Computed values

Compound  System  Theory  Vacuum work function [eV]
CaLaSi2  slab cut parallel to the (001) plane, about 13 Å thick (on the ordered crystal's own axes)  DFT (PBEsol)  3.78
Nb2SC MAX phase  (11-20) slab, 6.5 Å film  DFT (PBEsol)  4.09